Calculated properties

r2SCAN+rVV10 gives a neutral calcium vacancy defect in tetragonal CaNiSb$_{2}$ (space group P4/nmm) (periodic cell with 32 atoms) an electronic DOS in a window of about ±0.4 eV centered on the Fermi energy of 0.543 states/eV per atom.
hybrid DFT (HSE06) predicts that tetragonal Pd$_{5}$AuAs (space group P4/mmm) has an electronic DOS in a window of about ±0.4 eV centered on the Fermi energy of 0.332 states/eV per atom.
rMS-RPBEl predicts that PtAg3 (space group Pm-3m) (remark: doubtful) has an electronic DOS in a window of about ±0.4 eV centered on the Fermi energy of 0.310 states/eV per atom.
hybrid DFT (HSE06) gives MgSc2SnSi (space group Pmc21) an electronic DOS in a window of about ±0.4 eV centered on the Fermi energy of 0.282 states/eV per atom.